Within rSCAN, tetragonal Ge5C3 in P-4m2, #115 is found to have a density of states N(E) averaged over approximately E_F ± 0.2 eV of 0.225 states/eV per atom.